First-principles data

At the PET-MAD-S 1.6 (machine-learned potential) level, Au4Pb2AsP2Sb (Cm) (remark: doubtful: the cell and its end members may not have kept one structure) shows an energy of mixing from Au4Pb2P3Sb and Au4Pb2As3Sb in the Cm structure of -3.473 meV/atom.